Calculated properties

LiF(100)/Sr2Sn(001) heterojunction
functional: r2SCAN+rVV10 with HSE06 band edges
valence offset (film less substrate): -7.99 eV
conduction offset (film less substrate): 3.33 eV

BaSb2O6(10-11) on tetragonal ZrO2(001)
functional: r2SCAN+rVV10
work of separation: 1.83 J/m²
shortest distance across: 1.95 Å
interface dipole: -0.734 eV

Ti5Si4(100) on BAs(111)A, lattice match 4
functional: r2SCAN+rVV10
shortest distance across: 2.00 Å
interface dipole: -0.171 eV

I4/mmm Pt2Si(100) on Pnma CaZrO3(010), fit 4
functional: r2SCAN+rVV10
shortest distance across: 1.68 Å
interface dipole: 1.33 eV